DFT results

Task: estimate the HSE06 hybrid DFT result for Al-site Y adjacent to a vacant N site in wurtzite aluminium nitride (charge -1, spin 1, about Cs symmetry, nucleus: Al with 3 N at 1.90 to 1.95 Å, 2.91 Å from the atom with the most spin, mean of 2 alike) (remark: the ground state is unsure; the isotropic part lacks core polarization).
Answer: isotropic ²⁷Al hyperfine coupling a 152 MHz and axial ²⁷Al hyperfine coupling b (A∥ = a + 2b) 9.11 MHz